Simulation summary

* AsSbNP [P3m1, no. 156]: WC (remark: doubtful: it includes the strain energy of another functional's geometry) E_f 0.6 eV atom⁻¹
* YScAlN₃ [Amm2, no. 38]: GGA-PBEsol volume per atom 12 Å^3/atom
* HfZrN2 [C2/m], -1.5% uniaxial strain along [001]: BLYP DOS near EF (about ±0.2 eV) 0.269 states/eV per atom
* Ni₃Sn₂Bi₂ [Cm, no. 8], +3% [100] uniaxial strain, lateral dimensions fixed: r²SCAN+rVV10 DOS near EF (about ±0.2 eV) 0.435 states/eV per atom
* ordered In₀.₂₅Ga₀.₂₅Al₀.₅As₀.₂₅P₀.₅Sb₀.₂₅ [Pm, no. 6], +2.25% shear, axes [001] and [010]: GGA-PBEsol strain energy 1.069 meV atom⁻¹, shear stress component 0.628 GPa
* MgZn₅O₆ [Cm, no. 8], -2% strain applied along the [100] axis: r²SCAN theoretical minimum direct band gap 1.633 eV
* NaBiV₂O₆ [P1, no. 1]: PBE+U volume per atom 12 Å^3/atom
* Cu₃FeSi₄ [R3, no. 146]: GGA-PBE E_f 0.1 eV atom⁻¹
* TiV [I41/amd], on the lattice of TiNb: DFT-LDA magnetic moment per atom 0.0 μB per atom
* NiPtO4, sheet, +1% biaxial strain in its plane: PET-MAD-S 1.6 (machine-learned potential) strain energy 2.304 meV atom⁻¹, mean in-plane stress (σxx + σyy)/2 (negative in compression) 1.451 N/m
* ordered PbSe₀.₂₅Te₀.₇₅ [R3̄m, no. 166], +3% [112̄0] uniaxial strain, lateral dimensions fixed: HSE theoretical minimum direct band gap 1.178 eV
* MnFe₂Pt₃Ni₆ [Pmm2, no. 25], +3.6% (100) biaxial strain: GGA-PBEsol magnetic moment per atom 1.2 μB per atom
* antiperovskite ZnCNi₃: r²SCAN volume per atom 10 Å^3/atom
* RuCoNi₂ [P6̄m2, no. 187]: GGA-PBEsol volume per atom 11 Å^3/atom
* Ge₂Bi₂Te₅ [Cm, no. 8], +3% (010) biaxial strain: PET-OMAD-S (machine-learned potential) volume per atom 33 Å^3/atom
* chromium orthoniobate [Cmmm, no. 65], in the unit cell of TiNbO₄: GGA-PBE mean nearest-neighbor separation 1.999 Å, mean distance between the chromium site and the 6 closest atoms 2.016 Å
* KLaSn₂O₆ [P4/mmm, no. 123]: MACE-MPA-0+D3(BJ) (machine-learned potential) volume per atom 14 Å^3/atom
* ferroelectric orthorhombic hafnium(IV) oxide: HSE theoretical electronic band gap 6.0 eV; vs experiment: HfO2 (monoclinic, P21/c): band gap = 5.7 eV
* Cd3ZnTe4 [Pm]: GGA-PBEsol orientationally averaged effective hole mass (harmonic average) 0.175 m₀
* CaBi₂Pb [P4/mmm, no. 123], in the unit cell of LaBi₂Pb: WC DOS near EF (about ±0.2 eV) 0.578 states/eV per atom, Fermi velocity averaged over the Fermi surface 6.888 10⁵ m/s
* ordered Ga₀.₅Al₀.₅N [P3m1, no. 156]: GGA-PBE lattice parameter along the a axis 3.173 Å, c-axis lattice parameter 5.146 Å, theoretical density 4.615 g/cc, mean nearest-neighbor separation 1.923 Å, minimum first-shell distance around Ga 1.952 Å, longest Ga bond length in the first coordination shell 1.985 Å
* NiAs₂O₄ [P4₂/mbc, no. 135]: GGA-PBEsol lattice parameter along the a axis 8.156 Å, c-axis lattice parameter 5.660 Å, theoretical density 4.807 g/cc, mean nearest-neighbor separation 1.831 Å; vs experiment: a = 8.24, c = 5.63 Å (PbPb2O4 type)
* HgInGaTe₄ [I4̄, no. 82], +2.25% biaxial strain parallel to (001), zero out-of-plane strain: DFT-LDA me* 0.06 m₀
* CsTlBr₃ [Pm3̄m, no. 221], +1.5% strain applied along the [110] axis: PET-OMAD-S (machine-learned potential) strain energy 0.502 meV atom⁻¹, axial stress under uniaxial loading (tensile positive) 0.278 GPa
* ordered InGa₀.₅Al₀.₅S₃ [R3, no. 146], R3 ordered phase, 12% dissimilar pairs: PET-OMat-S (machine-learned potential) E_f -0.6 eV atom⁻¹
* CeC₃O₆H₃ [R3m, no. 160], -1% (0001) biaxial strain: GGA-PBEsol theoretical electronic band gap 0.0 eV
* β-trisilicon tetranitride [P6₃/m, no. 176]: PET-OMAD-S (machine-learned potential) ΔE relative to Fd3̄m -73.79 meV atom⁻¹
* zirconium(IV) oxide [I4₁/amd, no. 141], in the unit cell of TiO₂: rev-vdW-DF2 frequency of the lowest Γ-point optical mode (negative values denote imaginary frequencies) -161.8 cm^-1
* AlGa₂P₃ [I4̄m2, no. 119]: PBE0@PBE theoretical electronic band gap 2.9 eV
* BaAl2HfO6 [P4/mmm]: rev-vdW-DF2 me* 0.51 m₀
* Ru₂PtNi [P2/m, no. 10], under 12 GPa pressure: GGA-PBE volume per atom 13 Å^3/atom
* ordered Mg₀.₈₇₅Zn₀.₁₂₅O [P2/m, no. 10], -3% (010) biaxial strain: rigid-ion Morse (force field) strain energy 19.44 meV atom⁻¹, mean in-plane stress σ∥ (positive = tensile) -11.39 GPa